| Formula | Symmetry | System | Method | Remark | Result |
|---|---|---|---|---|---|
| monoclinic Ga2O3 | - | Ir_Ga, on the Ga site with 6 O neighbours at a mean 2.00 Å, net spin 2 μB at charge +2 and 1 μB at charge +1 | HISS + one-dimensional multiphonon theory with HSE06 coupling | the host also self-traps holes; other routes probably dominate; the repulsion is overstated; such values missed their lab check badly, and real capture can be far faster | direct nonradiative multiphonon hole capture cross section at room temperature, initial charge state +1 2.9e-23 cm² |
| C | #227 | C_i, net spin 1 μB at charge -1 and 0 μB at charge -2, in a metastable form at charge -2 | HSE06 + one-dimensional multiphonon theory | one charge would lose its carrier to a band; from an extrapolated curve; such values missed their lab check badly, and real capture can be far faster | direct nonradiative multiphonon electron capture cross section at room temperature, initial charge state -1 1.2e-19 cm²; direct nonradiative multiphonon electron capture cross section at T = 150 K, initial charge state -1 2.7e-21 cm²; direct nonradiative multiphonon electron capture cross section at T = 450 K, initial charge state -1 7.4e-19 cm²; electron capture coefficient Cn at room temperature by direct multiphonon capture, initial charge state -1 2.1e-12 cm³/s; Eσ for electron capture near 300 K, initial charge state q = -1 0.13 eV |
| cubic GaAs | - | Au_Ga, net spin 1 μB at charge -1 and 0 μB at charge -2 | HSE06 + one-dimensional multiphonon theory | other routes probably dominate; such values missed their lab check badly, and real capture can be far faster | direct nonradiative multiphonon electron capture cross section at room temperature, initial charge state -1 4.2e-23 cm²; direct nonradiative multiphonon electron capture cross section at T = 450 K, initial charge state -1 2.5e-21 cm²; electron capture coefficient Cn at room temperature by direct multiphonon capture, initial charge state -1 2e-15 cm³/s; Eσ for electron capture near 300 K, initial charge state q = -1 0.27 eV |
| c-In2O3 | - | Br_O, net spin 1 μB at charge +2 and 0 μB at charge +1 | HSE06 + one-dimensional multiphonon theory | other routes probably dominate; such values missed their lab check badly, and real capture can be far faster | direct nonradiative multiphonon electron capture cross section at room temperature, initial charge state +2 1.2e-16 cm²; direct nonradiative multiphonon electron capture cross section at T = 150 K, initial charge state +2 2e-17 cm²; direct nonradiative multiphonon electron capture cross section at T = 450 K, initial charge state +2 3.4e-16 cm²; electron capture coefficient Cn at room temperature by direct multiphonon capture, initial charge state +2 3.1e-09 cm³/s; Eσ for electron capture near 300 K, initial charge state q = +2 0.07 eV |
| m-HfO2 | - | Va_Hf–H_i pair, net spin 0 μB at charge +1 and 1 μB at charge 0, in a metastable form at charge +1 | HSE06 + one-dimensional multiphonon theory | may be a broken-symmetry spin state; the host also self-traps holes; from an extrapolated curve; such values missed their lab check badly, and real capture can be far faster | direct nonradiative multiphonon hole capture cross section at room temperature, initial charge state 0 4.7e-16 cm²; direct nonradiative multiphonon hole capture cross section at T = 150 K, initial charge state 0 4.3e-17 cm²; direct nonradiative multiphonon hole capture cross section at T = 450 K, initial charge state 0 1.4e-15 cm²; Cp (300 K, direct multiphonon capture, defect charge q = 0 before capture) 3.1e-09 cm³/s; Ea(σp) near 300 K, q = 0 before capture 0.08 eV |
| beta-Si3N4 | - | Mg_Si–H_i pair, net spin 1 μB at charge -2 and 0 μB at charge -3 | HSE06 + one-dimensional multiphonon theory | one charge is never the lowest (negative U); it has rearranged away from the named sites; the pair isn't bound at some charges; one vibration describes it poorly; from an extrapolated curve; other routes probably dominate; such values missed their lab check badly, and real capture can be far faster | direct nonradiative multiphonon hole capture cross section at room temperature, initial charge state -3 4.3e-19 cm²; direct nonradiative multiphonon hole capture cross section at T = 150 K, initial charge state -3 7.4e-19 cm²; direct nonradiative multiphonon hole capture cross section at T = 450 K, initial charge state -3 4.2e-19 cm²; Cp (300 K, direct multiphonon capture, defect charge q = -3 before capture) 4.9e-12 cm³/s; Ea(σp) near 300 K, q = -3 before capture -0.01 eV |
| monoclinic ZrO2 | - | Bi_Zr, net spin 0 μB at charge +1 and 1 μB at charge 0 | r2SCAN + one-dimensional multiphonon theory with HSE06 coupling | one charge is never the lowest (negative U); the host also self-traps holes; other routes probably dominate; depends on where the coupling is taken; such values missed their lab check badly, and real capture can be far faster | direct nonradiative multiphonon hole capture cross section at room temperature, initial charge state 0 7.2e-18 cm² |
| Si-I | - | Pt_Si–S_Si pair, net spin 0 μB at charge +2 and 1 μB at charge +1 | HISS + one-dimensional multiphonon theory with HSE06 coupling | such values missed their lab check badly, and real capture can be far faster | direct nonradiative multiphonon hole capture cross section at room temperature, initial charge state +1 1.6e-17 cm² |
| wurtzite AlN | P63mc | Ta on Al's site, net spin 1 μB at charge +1 and 2 μB at charge 0 | HSE06 + one-dimensional multiphonon theory | from an extrapolated curve; other routes probably dominate; depends on where the coupling is taken; such values missed their lab check badly, and real capture can be far faster | direct nonradiative multiphonon electron capture cross section at room temperature, initial charge state +1 6.6e-18 cm²; direct nonradiative multiphonon electron capture cross section at T = 150 K, initial charge state +1 6.7e-18 cm²; direct nonradiative multiphonon electron capture cross section at T = 450 K, initial charge state +1 8.8e-18 cm²; electron capture coefficient Cn at room temperature by direct multiphonon capture, initial charge state +1 1.4e-10 cm³/s; Eσ for electron capture near 300 K, initial charge state q = +1 0.01 eV |
| α-quartz SiO2 | #154 | C_Si–H_i pair, net spin 0 μB at charge +1 and 1 μB at charge 0, in a metastable form at charge +1 | HSE06 + one-dimensional multiphonon theory | it has rearranged away from the named sites; one charge is never the lowest (negative U); one vibration describes it poorly; such values missed their lab check badly, and real capture can be far faster | direct nonradiative multiphonon hole capture cross section at room temperature, initial charge state 0 6.2e-22 cm²; direct nonradiative multiphonon hole capture cross section at T = 150 K, initial charge state 0 5.5e-22 cm²; direct nonradiative multiphonon hole capture cross section at T = 450 K, initial charge state 0 1.3e-21 cm²; Cp (300 K, direct multiphonon capture, defect charge q = 0 before capture) 3.5e-15 cm³/s; Ea(σp) near 300 K, q = 0 before capture 0.03 eV |
| tetragonal rutile SnO2 | - | Zn_Sn, net spin 1 μB at charge -1 and 0 μB at charge -2 | HISS + one-dimensional multiphonon theory with HSE06 coupling | other routes probably dominate; depends on where the coupling is taken; such values missed their lab check badly, and real capture can be far faster | direct nonradiative multiphonon electron capture cross section at room temperature, initial charge state -1 5.6e-22 cm² |
| rutile TiO2 | - | Pd_Ti, net spin 1 μB at charge +1 and 0 μB at charge 0 | HISS + one-dimensional multiphonon theory with HSE06 coupling | the same atoms are lower as another defect; depends on the cell's size; the host also self-traps holes; from an extrapolated curve; such values missed their lab check badly, and real capture can be far faster | direct nonradiative multiphonon hole capture cross section at room temperature, initial charge state 0 1.2e-14 cm² |